{"formula": "Cd₂OTe", "sg": "I4̄2d", "xc": "r2SCAN+rVV10", "formation energy [eV per atom]": -0.78}
{"formula": "chalcopyrite GaAgSe₂", "xc": "DFT-r2SCAN", "shear modulus [GPa]": 17, "Young's modulus [GPa]": 47}
{"formula": "Cd₅OS₄", "sg": "I4̄m2", "xc": "DFT-HSE06", "theoretical band gap [eV]": 1.80}
{"formula": "Bi₂PdNiSr(010)", "sg": "P2₁/m", "case": "nonmagnetic calculation", "xc": "DFT-r2SCAN", "work function [eV]": 3.84}
{"formula": "Cu₃Ir", "sg": "R3̄m", "xc": "DFT-r2SCAN", "density [g/cm³]": 12.78, "energy above competing phases [meV/atom]": 56, "cohesive energy [eV/atom]": 4.63, "states at Fermi level [per eV per atom]": 0.50}
{"formula": "Fe15Pt", "sg": "Pm-3m", "xc": "DFT-r2SCAN", "volume [Å³ per atom]": 12.0}
{"formula": "Cu₇Si", "sg": "Fm3̄m", "xc": "DFT-r2SCAN", "net magnetic moment [μB per atom]": 0.00}
{"formula": "ScIn7", "sg": "P4/mmm", "xc": "the RPA on formation and cohesion (on r2SCAN's orbitals)", "cohesive energy by the RPA [eV per atom]": 2.77}
{"formula": "Ga₂FeMn(221)", "sg": "P4/mmm", "xc": "DFT-r2SCAN", "surface energy [J/m²]": 1.49}
{"formula": "MnF₃", "sg": "C2/c", "xc": "r2SCAN+U", "largest atomic moment [μB]": 3.31, "magnetisation [T]": 0.92, "lead of parallel spins over the best other order [meV per magnetic atom]": 8, "experiment": "ordered moment = 4 μB (monoclinic, for Mn, neutron diffraction)"}
{"formula": "Ti₂HfC(150)", "sg": "Cmmm", "xc": "DFT-r2SCAN", "work function [eV]": 3.85}
{"formula": "GaZn₂CuTe₄", "sg": "I4̄2m", "xc": "DD-r2SCANH with spin-orbit coupling", "excess of the least direct gap over the band gap by DD-r2SCANH [eV]": 0.00}
{"formula": "Ni2V8O15", "sg": "C2/c", "xc": "DFT-r2SCAN", "density [g/cm³]": 5.19, "energy above competing phases [meV/atom]": 24, "cohesive energy [eV/atom]": 6.00, "states at Fermi level [per eV per atom]": 0.35}
{"formula": "Zr₃YN₄", "sg": "Cmmm", "xc": "DFT-r2SCAN", "shear modulus [GPa]": 160, "Young's modulus [GPa]": 392}
{"formula": "RuCa₂O₄(010)", "sg": "P2₁/c", "xc": "DFT-r2SCAN", "work function [eV]": 4.06}
{"formula": "BeCaSbH", "sg": "P3m1", "xc": "DFT-HSE06", "theoretical band gap [eV]": 1.87}